We ran r²SCAN on a H interstitial defect in GaAs (charge -1, C3v symmetry, local vibrational mode: the highest of 2, mainly a stretch of Ga-H) (remark: the neighbours' giving way would lower it by roughly 2%) and found that its 1D anharmonic fundamental frequency along this mode is 1456 1/cm, its anharmonic v = 0 → 2 transition wavenumber is 2856 1/cm, its anharmonic fundamental frequency with H replaced by D is 1046 1/cm, its anharmonic H/D frequency ratio is 1.392 and its relative anharmonic shift from the harmonic wavenumber is -3.8 %.

We ran r²SCAN on Al on the Ga site neighboring a H interstitial defect in InGaZnO$_4$ (P2/m) (Ga and Zn ordered in rows, charge +1, C1 but nearly Cs symmetry, local vibrational mode: the highest of 4, mainly a stretch of O-H) and found that its 1D anharmonic fundamental frequency along this mode is 3499 1/cm, its anharmonic v = 0 → 2 transition wavenumber is 6831 1/cm, its anharmonic fundamental frequency with H replaced by D is 2574 1/cm, its anharmonic H/D frequency ratio is 1.360 and its relative anharmonic shift from the harmonic wavenumber is -4.5 %.

We ran r²SCAN on a H interstitial defect neighboring a H interstitial defect in AlN (charge 0, C3v symmetry, local vibrational mode: the highest of 3, mainly a stretch of H-H) and found that its 1D anharmonic fundamental frequency along this mode is 4040 1/cm, its anharmonic v = 0 → 2 transition wavenumber is 7834 1/cm, its anharmonic v = 0 → 1 transition wavenumber on deuteration of both H sites is 2909 1/cm, its anharmonic H/D frequency ratio is 1.389 and its relative anharmonic shift from the harmonic wavenumber is -5.8 %.

When a vacancy of Hf next to interstitial H in HfSiO4 (I41/amd) (charge -1, C1 symmetry, local vibrational mode: the highest of 3 found about its light atoms, mainly a stretch of O-H) is calculated with r²SCAN (remark: further local modes may be missing; the neighbours' giving way would lower it by roughly 1%), the 1D anharmonic fundamental frequency along this mode is 3318 1/cm, the anharmonic v = 0 → 2 transition wavenumber is 6418 1/cm, the anharmonic fundamental frequency with H replaced by D is 2460 1/cm, the anharmonic H/D frequency ratio is 1.348 and the relative anharmonic shift from the harmonic wavenumber is -5.8 %.

When a H interstitial defect in wurtzite BeO (charge +1, C3v symmetry, local vibrational mode: the only one, mainly a stretch of O-H) is calculated with r²SCAN, the 1D anharmonic fundamental frequency along this mode is 3736 1/cm, the anharmonic v = 0 → 2 transition wavenumber is 7338 1/cm, the anharmonic fundamental frequency with H replaced by D is 2738 1/cm, the anharmonic H/D frequency ratio is 1.365 and the relative anharmonic shift from the harmonic wavenumber is -3.5 %.

When N on Se's site next to interstitial H in zinc-blende ZnSe (F-43m) (charge 0, C3v symmetry, local vibrational mode: the highest of 4, mainly a stretch of N-H) is calculated with r²SCAN, the 1D anharmonic fundamental frequency along this mode is 3193 1/cm, the anharmonic v = 0 → 2 transition wavenumber is 6224 1/cm, the anharmonic fundamental frequency with H replaced by D is 2362 1/cm, the anharmonic H/D frequency ratio is 1.352 and the relative anharmonic shift from the harmonic wavenumber is -4.7 %.

When B on the N site neighboring a H interstitial defect in hexagonal BN (at the measured lattice, charge -1, Cs symmetry, local vibrational mode: the only one, mainly a stretch of B-H) is calculated with r²SCAN, the 1D anharmonic fundamental frequency along this mode is 2449 1/cm, the anharmonic v = 0 → 2 transition wavenumber is 4832 1/cm, the anharmonic fundamental frequency with H replaced by D is 1825 1/cm, the anharmonic H/D frequency ratio is 1.342 and the relative anharmonic shift from the harmonic wavenumber is -2.7 %.

When Ge on the Ga site neighboring a H interstitial defect in β-Ga$_2$O$_3$ (C2/m) (charge 0, at a 4-fold site of Ga, C1 symmetry, local vibrational mode: the highest of 3, mainly a stretch of Ge-H) is calculated with r²SCAN (remark: the neighbours' giving way would lower it by roughly 2%), the 1D anharmonic fundamental frequency along this mode is 1954 1/cm, the anharmonic v = 0 → 2 transition wavenumber is 3862 1/cm, the anharmonic fundamental frequency with H replaced by D is 1402 1/cm, the anharmonic H/D frequency ratio is 1.393 and the relative anharmonic shift from the harmonic wavenumber is -2.4 %.